At the r2SCAN+rVV10 level, a Si atom (bonded to 2 H and 2 I) of intact adsorbed SiH2I2 on clean GaN(10-10) (coverage 1.01 per nm²) (remark: at best metastable, as a reacted form is lower) shows a Si-H bond length (min) of 1.47 Å, a longest Si–H bond of 1.48 Å, an interatomic distance between bonded Si and I atoms of 2.46 Å and a height above the topmost non-hydrogen atom of the adsorbate-free surface of 3.2 Å.
At the r2SCAN+rVV10 level, a Si atom (in SiH3; bonded to 3 H, and to N of the surface) of the adsorbed product of the step N-H* + SiH3(NiPr2) → N-SiH3* + HNiPr2 on AlN(10-10) surface with every topmost Al capped by one NH<sub>2</sub> and every topmost N by one H (coverage 1.08 per nm²) (remark: the product may have lower forms) shows a Si-H bond length (min) of 1.49 Å, a longest Si–H bond of 1.50 Å, an adsorbate–substrate bond distance d(Si–N) of 1.72 Å and a height above the topmost non-hydrogen atom of the adsorbate-free surface of 1.4 Å.